monoclinic ordered GaP0.125As0.875 [P2], aluminum replacing gallium (site 3 of 4), 1 out of 16; vdW-DF-C09 (remark: doubtful: it includes the strain energy of another functional's geometry); ΔE_sub -0.3 eV
hexagonal C1 N1 Nb2 [P-6m2], oxygen replacing nitrogen (site 2 of 2), 1 out of 12; HSE06 (remark: doubtful: it includes the strain energy of another functional's geometry); ΔE_sub -1.7 eV
monoclinic Be2 Cd2 S7 Zn3 [Cm], neutral zinc antisite on the beryllium site (site 1 of 2), 42-atom supercell; GW (G₀W₀@r2SCAN); calculated largest gap near E_F 3.353 eV; calculated ε(lowest unoccupied) − ε(highest occupied) 3.353 eV
Co1 Mn2 Zn1, (110) slab, thickness of about 8 Å, with substitution of the outermost Zn by Hg; HSE06; calculated band gap E_g 0.0 eV
B1 ScS, manganese replacing scandium, 1 out of 16; HSE06; mean density of states in a window of roughly ±0.4 eV centred on E_F 0.417 states/eV per atom; near-E_F spin polarization -4.33 %; total spin magnetic moment of the cell 4.56 μ_B; largest on-site spin moment 4.460 μ_B
monoclinic Al5 Ga1 N8 Sc2 [Cm], neutral missing nitrogen atom (next to 3 Al and 1 Sc), 32 atoms per supercell, pure elements as reference; MACE-MPA-0 (machine-learned potential); formation enthalpy 4.8 eV
CuAl4 [I4/mmm], (110) surface, 8.0 Å film; LDA (remark: doubtful); mean density of states in a window of roughly ±0.2 eV centred on E_F 0.337 states/eV per atom
rhombohedral C1 Sb2 Ta2 [R-3m], 2D sheet, 3 ML; LDA; mean density of states in a window of roughly ±0.2 eV centred on E_F 0.420 states/eV per atom
Ba1 Ga3, (10-11) slab, thickness of about 7 Å, with substitution of the outermost Ga by Ge; HSE06; calculated band gap E_g 0.0 eV
tetragonal C2 Ca1 Rh1 Ru1(100) slab [I-4m2], 3.7 Å thick film; PBEsol; mean density of states in a window of roughly ±0.2 eV centred on E_F 0.490 states/eV per atom
monoclinic Cd4 S1 Se1 Te2 [Pm]; PBEsol; heat of formation -0.4 eV per atom
tetragonal Ca1 Fe1 N1 P1 [P4/nmm], zirconium replacing calcium, 1 out of 8; PBEsol+DMFT; maximum dynamically screened moment of a d shell in the paramagnetic state 0.238 μ_B; max. instantaneous d moment 1.624 μ_B